Calculations on the hafnium gold nitride HfAuN (space group R-3m) with GGA-PBEsol yield a bulk modulus K of 151 GPa.

Calculations on a (10-10) slab of Ti6BP2 (space group P-62m) (film thickness 22.6 Å) with GGA-PBEsol yield a surface energy γ of 2.52 J/m2.